DFT (r2SCAN) predicts that ZnPt₆Nb [P4/mmm] has a mean Bader atomic volume of niobium of 11.3 Å^3, a mean Bader atomic volume of platinum of 16.7 Å^3 and a mean Bader atomic volume of zinc of 10.2 Å^3.
DFT (r2SCAN) gives KCaNb2O6F [Imma] a mean net atomic charge of K from Bader analysis of 0.86 e, a mean net atomic charge of Ca from Bader analysis of 1.67 e, a mean net atomic charge of Nb from Bader analysis of 2.92 e, a mean net atomic charge of O from Bader analysis of -1.26 e and a mean net atomic charge of F from Bader analysis of -0.83 e.